GGA-PBEsol gives KSc2BiO6 (R3) (at 8 GPa) a volume per atom of 13 A^3/atom.
PET-OMat-S (machine-learned potential) gives orthorhombic NbAl2 (Cmmm, No. 65) a volume per atom of 16 A^3/atom.
GGA-PBEsol predicts that tetragonal CaCuRuGe2 (I-4m2, No. 119) has a volume per atom of 17 A^3/atom.
SevenNet-l3i5 (machine-learned potential) gives tetragonal MoPdNi2Ge2 (P4mm, No. 99) (-1% [001] uniaxial strain) a volume per atom of 14 A^3/atom.
vdW-DF3-opt2 gives monoclinic La2InSbTe6 (Cm, No. 8) a volume per atom of 36 A^3/atom.
GAM gives tetragonal CsBe4P3 (P4/mmm, No. 123) (+2% [100] uniaxial strain) a volume per atom of 17 A^3/atom.
HSE predicts that orthorhombic Al5N4As (Imm2, No. 44) has a volume per atom of 12 A^3/atom.
CAM-B3LYP gives rhombohedral Pb5S3Se2 (R-3m, No. 166) a volume per atom of 28 A^3/atom.
GGA-PBEsol predicts that ScAlN2 (P-4m2) (-1% biaxial strain in the (110) plane) has a volume per atom of 12 A^3/atom.
MACE-MPA-0 (machine-learned potential) predicts that La6Pb3O2 (I4/mmm) has a volume per atom of 30 A^3/atom.
r²SCAN predicts that cubic IrPdCuAl (F-43m, No. 216) (+1% [110] uniaxial strain) has a volume per atom of 13 A^3/atom.
PBEsol+D3(BJ)-ATM predicts that tetragonal RbKNa2Se2 (P4mm, No. 99) has a volume per atom of 28 A^3/atom.